{"formula": "TiO2", "sg": "I4_1/amd", "case": "anatase structure, uniaxial tension along [100], all other stress components relaxed", "xc": "HSE06 on r²SCAN geometries", "remark": "the same calculation in r2SCAN missed its lab check; in r2SCAN an instability sets in before the peak", "ideal tensile strength estimated at the r2SCAN peak strain [GPa]": 24.4}
{"formula": "4H-SiC", "sg": "P63mc", "case": "Os on Si's site, 4H polytype, charge -1, spin 1/2, on the hexagonal site of Si, about Cs symmetry", "xc": "r²SCAN on HSE06 geometries", "spin population summed over all C atoms [electrons]": 0.32, "spin population summed over all Os atoms [electrons]": 0.35, "spin population summed over all Si atoms [electrons]": 0.33}
{"formula": "C interstitial near the 4H-SiC(11-20)/nitrided SiO2 interface", "case": "depth 0.9 Å in 4H-SiC (interface 2), coordination 1C+2Si for q = +2, 4Si for q = -2", "xc": "HISS", "remark": "one site in one model; the defect moves or rebonds away from this site; its depth differs with its charge; the same calculation in HSE06 missed its lab check", "effective electron correlation energy, U_eff, of the defect in charge state +1 [eV]": 1.51}
{"formula": "pristine Al(111) after an uptake of 3.6 Cl atoms nm⁻²", "case": "recoil ejection of AlCl from the surface, kick along the outward normal to the group fragment of 1 Al and 1 Cl as a whole, which has 2 Al-Al and 2 Al-Cl bonds to the surface and whose Al lies 1.65 Å below the highest atom, 0.83 nm² cell at 0 K", "xc": "RPBE on r²SCAN geometries", "remark": "the same calculation in r2SCAN missed its lab check on differences between elements' cohesive energies", "frozen-atom removal energy (to take neutral fragment of 1 Al and 1 Cl far away with every atom frozen) [eV]": 2.18}
{"formula": "a-InGaZnO4 surface, OH coverage 6.9 nm⁻²", "case": "reaction O-H* + O-WCl4* → (O)2WCl3* + HCl (later ligand exchange; following O-H* + WCl5 → O-WCl4* + HCl; the grafted W is bonded to one O and one OH of the surface), in-plane supercell area 1.16 nm²", "xc": "RPBE//r²SCAN+rVV10", "remark": "r2SCAN+rVV10 missed its lab check on barriers; may be largely strain; one patch of a glass that a learned potential made; other bonds change too; the initial surface has a lower form; the reference surface relaxed to a lower form; the saddle covers only part of the step; the starting fragment isn't quite the equation's", "activation energy [eV]": 0.28}
{"formula": "AlN", "sg": "P63mc", "case": "Sn on Al's site at the threading edge (a-type) dislocation, Burgers vector 1/3⟨11-20⟩, line along [0001], glide plane (1-100), core structure: 4 ring, one defect per 10.0 Å of line", "xc": "dielectric-dependent r²SCAN hybrid on r²SCAN geometries", "remark": "the same calculation in r2SCAN missed its lab check in Si; the clean core has a lower form, which was corrected for; the core shifts or is rebuilt, so it depends on the defects' spacing", "binding energy to the dislocation (positive = attractive) for a mid-gap Fermi level, charge state -1 at the core and +1 in the bulk [eV]": 1.72}
{"formula": "ordered Hf0.5Zr0.5O2", "sg": "Pc", "case": "aluminum-tungsten pair (AlHf–WHf), polar orthorhombic phase, Hf and Zr in alternate (001) planes, charge -1, spin 1, about C1 symmetry, nucleus: Al with 6 O at 1.89 to 2.13 Å, part of the defect, 3.72 Å from the atom with the most spin", "xc": "HSE", "remark": "the isotropic part lacks core polarization", "principal ²⁷Al hyperfine coupling of smallest magnitude [MHz]": 3.44, "aluminum-27 A-tensor principal value ranked second by magnitude [MHz]": 3.48, "largest-magnitude principal value of the ²⁷Al hyperfine tensor [MHz]": 5.13}
{"formula": "TiC", "sg": "Fm-3m", "case": "migration of the iodine interstitial, at rest: I in a C site, C expelled, highest 3D-diffusion saddle, I neighbours 4 Ti, 4 C, host Ti and C off lattice sites", "xc": "r²SCAN", "q_Bader(I) [e]": -0.47, "iodine atomic volume V from Bader partitioning [Å^3]": 22.3}
{"formula": "bismuth interstitial in amorphous Ta4N5", "case": "initially placed in the largest voids and relaxed, averaged over sites", "xc": "PBEsol on r²SCAN geometries", "remark": "the same calculation in r2SCAN missed its lab check; a learned potential made the glass; single hops understate the barrier to diffusion", "minimum single-hop barrier [eV]": 2.88}
{"formula": "Ru(EtCp)2 adsorbed on hydroxylated monoclinic HfO2(-111), with 2.3 terminal OH, 2.3 bridging OH and 2.3 H2O per nm²", "case": "not dissociated, surface concentration 0.76E14 cm-2", "xc": "r²SCAN+rVV10", "E_def,surf [eV]": 0.05, "deformation energy of the adsorbate [eV]": 0.01, "adsorbate-slab interaction energy, excluding deformation energies [eV]": -1.00, "E_ads,nl (nonlocal dispersion part of the adsorption energy) [eV]": -0.62}
{"formula": "amorphous In-Ga oxide (In:Ga = 1:5)", "case": "O atom (neighbours Ga at 1.84 Å (which has 4 O), Ga at 1.89 Å (4 O), In at 2.10 Å (6 O)), defect-free, quenched sample 2, 1 eV broadening, energy scale calibrated to ZnO's measured peak", "xc": "LAK with a full core hole on r²SCAN geometries", "remark": "such values missed their lab check; a learned potential made the glass", "leading-edge position of the O K-edge XAS at σ_abs = 0.25 Mb [eV]": 532.59, "center of gravity of the O K-edge absorption from 528 to 548 eV [eV]": 538.76, "X-ray absorption peak energy Ep (O K edge, 1st of 3 peaks) [eV]": 534.9, "position of the 2nd of 3 oxygen K-edge absorption peaks [eV]": 538.2, "O K-edge XANES peak position (peak 3 of 3) [eV]": 546.0}
{"formula": "surface reaction Rh(CH2CHCH2)(CO)2_ads → Rh(CH2CHCH)(CO)2_ads + H_ads on single-crystal Rh(100)", "xc": "RPBE//rev-vdW-DF2", "remark": "it probably has a faster way to split", "activation energy from the adsorbed reactant [eV]": 0.38, "transition-state energy referenced to the vapour-phase reactant [eV]": -1.34}
{"formula": "amorphous In-Zn oxide (In:Zn = 2:1)", "case": "O atom (bonded to 4 In at 2.10 to 2.26 Å), defect-free, quenched sample 3", "xc": "HSE06 on r²SCAN geometries", "remark": "such values missed their lab check; a learned potential made the glass", "NQCC C_Q for ¹⁷O [MHz]": -1.83}
{"formula": "ZrO2(-111) (monoclinic, clean surface)", "case": "ordered monolayer of the thiol C6HF5S (R-SH → RS* + H*, R = pentafluorophenyl, H* on a surface anion), molecular coverage 2.25 nm⁻², 1 per periodic cell", "xc": "rev-vdW-DF2", "mean count of surface attachment bonds [per molecule]": 2, "average S(molecule)–Zr(surface) bond distance [Å]": 2.80}
{"formula": "Nb2N", "sg": "P-31m", "case": "C bound to the Nb vacancy, C coordination: 5 Nb + 2 N, vacancy E_f included, reference states: C (diamond) and pure Nb", "xc": "r²SCAN+rVV10 on rescaled r²SCAN geometries", "remark": "not checked against measurements; a site further from the vacancy may bind it more", "solution energy without ZPE correction [eV]": 2.57}
{"formula": "polar orthorhombic (Pca21) ZrO2 with La on 6.25% of the cation sites and compensating vacancies on 1.56% of the O sites", "case": "(111) film at +2% biaxial strain, one quasi-random Zr30La2O63 cell, uniform polarization reversal through the tetragonal structure", "xc": "DFT-LDA", "remark": "not checked against measurements; the tetragonal structure is distorted", "energy barrier to polarisation reversal, ΔEb [meV per formula unit]": 30.6, "energy of the switched state relative to the initial state, with the dopant sites unchanged [meV per formula unit]": 29.2, "c-axis spontaneous polarization, half the polarization change on switching [μC/cm²]": 42.7}
{"formula": "reaction Ni(dmap)2* → Ni(dmap)* + dmap* on Al/Ni-terminated NiAl(110) precovered with 11.0 H per nm²", "case": "1.64 nm² cell, dmap: 1-dimethylamino-2-propoxide", "xc": "harmonic transition-state theory on optB88-vdW//rev-vdW-DF2", "remark": "the same calculation in rev-vdW-DF2 missed its lab check on clean surfaces' barriers; the barrier may be far too high, as the path may not begin at the reactant's lowest pose; the saddle has no imaginary mode on a rigid slab; the surface itself rearranges; a lower path may have been missed; DFT didn't follow the whole path; may be too fast, as any rise to the separated fragments isn't counted", "decadic logarithm of the forward rate coefficient in s⁻¹ at 200 °C": 5.6, "decadic logarithm of the forward rate coefficient in s⁻¹ at 300 °C": 6.8, "decadic logarithm of the forward rate coefficient in s⁻¹ at 400 °C": 7.7}
{"formula": "clean (111) surface of copper", "case": "C atom (bonded to 2 C and Co, and to Cu of the surface) of intact adsorbed dicobalt hexacarbonyl tert-butylacetylene, at a coverage of 0.67/nm²", "xc": "PBEsol ΔSCF on r²SCAN+rVV10 geometries", "remark": "not checked against measurements; partly dissociated, with a bond stretched by over 18%", "core-level C 1s binding-energy shift (relative to C bonded to 2 C and 2 Co in gaseous CCTBA, after adding the adsorbate-free surface's work function) [eV]": -2.10}
{"formula": "gallium zinc oxide (amorphous, 1 Ga per 1 Zn)", "case": "Ga atom (bonded to 4 O; 3.65 Å from the defect) at an O vacancy holding one H (charge +1; as H on metal; the missing O was bonded to 2 Ga and 1 Zn; nearest metals Ga at 1.8 Å, Zn at 2.1 Å, Ga at 2.8 Å, Zn at 2.9 Å and Ga at 3.2 Å)", "xc": "HSE06 on r²SCAN geometries", "remark": "such values missed their lab check; a learned potential made the glass", "gallium-71 quadrupolar coupling C_Q [MHz]": 12.6}
{"formula": "Ga-O bond breaking by HF(aq) plus H3O⁺(aq) in Ga2O3 modeled as a GaF2(H2O)-OGa(OH)2(H2O) cluster", "case": "microsolvated by 3 additional H2O, c(preassociated etchant) = 1 mol/L, entering ligand first adds to the metal center", "xc": "LC-ωPBE-D3(BJ)/SMD//B3LYP-D4", "remark": "this method missed its lab check; the change with temperature is unreliable; the metal has fewer neighbors than in many solids, so may react far more easily than its film; the metal may hold too few waters; ωB97M-V's barriers on metals are below measured ones; forms with a further bridge, which can be much lower, were left out", "log10 of the pseudo-first-order Eyring rate constant per bond in s⁻¹ at 80 °C and 1 mol/L preassociated etchant": 6.0}
{"formula": "NbC", "sg": "Fm-3m", "case": "N trapped at a vacancy of Nb, N next to 5 Nb, host C displaced off the lattice sites, including the vacancy's formation, N taken from N2 gas, removed Nb referred to the pure element", "xc": "RPBE on rescaled r²SCAN geometries", "remark": "not checked against measurements; the defect's cell may have distorted, which slightly raises its energy", "solution energy without ZPE correction [eV]": 4.66, "energy of solution corrected for zero-point vibrations using r2SCAN frequencies [eV]": 4.67}
{"formula": "bare Ni(111)", "case": "ordered monolayer of the amine C12H27N (R-NH2 → RNH2*, R = dodecyl)", "xc": "optB88-vdW on rev-vdW-DF2 geometries", "remark": "not checked against measurements; a small difference, which magnifies errors", "grafting energy per additional molecule between grafting densities of 3.85 and 4.81 nm⁻² (negative = favourable) [eV]": -2.1, "grafting energy per additional molecule between grafting densities of 4.81 and 5.50 nm⁻² (negative = favourable) [eV]": -1.7}
{"formula": "gaseous Si(NH2)(NMe2)2", "case": "name: amidobis(dimethylamido)silicon", "xc": "G0W0@ωB97X-D3(BJ)//ωB97X-D3(BJ)", "remark": "not checked against measurements", "vertical ionization energy from occupied level 19 (counted from the HOMO, degenerate levels as one) [eV]": 20.7, "vertical ionization energy from occupied level 20 (counted from the HOMO, degenerate levels as one) [eV]": 22.8, "vertical ionization energy from occupied level 21 (counted from the HOMO, degenerate levels as one) [eV]": 26.4, "vertical ionization energy from occupied level 22 (counted from the HOMO, degenerate levels as one) [eV]": 27.4, "vertical ionization energy from occupied level 23 (counted from the HOMO, degenerate levels as one) [eV]": 27.8}
{"formula": "Si2N2O", "sg": "Cmc2_1", "case": "sinoite, axes with c < b < a, shearing (001) in [110], with the rest of the stress tensor relaxed", "xc": "RPBE", "shear stress (true) at 21% applied shear strain [GPa]": 14.2, "shear stress (true) at 24.5% applied shear strain [GPa]": 16.2, "shear stress (true) at 28% applied shear strain [GPa]": 17.7, "shear stress (true) at 28.8% applied shear strain [GPa]": 17.8, "shear stress (true) at 29.5% applied shear strain [GPa]": 17.9, "shear stress (true) at 31.5% applied shear strain [GPa]": 17.7}